Simulation summary

Compound  Symmetry  Case  Theory  Result  observed
CuPtO2  Pmna  -  DFT (r2SCAN)  crystal density 10.24 g/cm3; formation energy ΔE_cp relative to the most competing phases -33 meV/atom; cohesion energy 4.49 eV per atom  -
RbCu2NbSe2S2  P-4  -  r²SCAN+rVV10  crystal density 3.85 g/cm3; formation energy ΔE_cp relative to the most competing phases 35 meV/atom; cohesion energy 4.30 eV per atom  -
GeSiTe  Cmcm  -  r²SCAN+D4  crystal density 4.69 g/cm3; formation energy ΔE_cp relative to the most competing phases 54 meV/atom  -
B11N10  P2/m  no spin  DFT (r2SCAN)  crystal density 2.14 g/cm3; cohesion energy 6.73 eV per atom  -
LaPtIn  P-62m  -  DFT (r2SCAN)  crystal density 10.35 g/cm3; formation energy ΔE_cp relative to the most competing phases -62 meV/atom; cohesion energy 5.11 eV per atom; N(E_F) 0.79 per eV per atom  -
Ti2OsIr2Ge2  R3m  -  DFT (r2SCAN)  crystal density 12.53 g/cm3; formation energy ΔE_cp relative to the most competing phases -42 meV/atom; cohesion energy 6.36 eV per atom  -
K2Ti3Te4  C2/m  -  r²SCAN+rVV10  crystal density 4.35 g/cm3; formation energy ΔE_cp relative to the most competing phases 196 meV/atom; cohesion energy 3.74 eV per atom; N(E_F) 0.52 per eV per atom  -
Ti3B4C2  R-3m  -  DFT (r2SCAN)  crystal density 4.25 g/cm3; formation energy ΔE_cp relative to the most competing phases 400 meV/atom; cohesion energy 6.57 eV per atom; N(E_F) 0.32 per eV per atom  -
PbBiO2Cl  Cmcm  -  DFT (r2SCAN)  crystal density 8.13 g/cm3; formation energy ΔE_cp relative to the most competing phases -63 meV/atom; cohesion energy 3.85 eV per atom  density = 8.16 g/cm³ (perite)
NaO2  Cmce  -  DFT (r2SCAN)  crystal density 2.39 g/cm3; cohesion energy 3.11 eV per atom  NaO2 (cubic, Fm-3m): density = 2.2 g/cm³ (298 K)
Zr(TeO3)2  P41212  -  DFT (r2SCAN)  crystal density 5.05 g/cm3; formation energy ΔE_cp relative to the most competing phases 47 meV/atom; cohesion energy 4.95 eV per atom  -
Li2CaS2  P-3m1  -  r²SCAN+rVV10  crystal density 2.14 g/cm3; formation energy ΔE_cp relative to the most competing phases 5 meV/atom; cohesion energy 4.22 eV per atom  -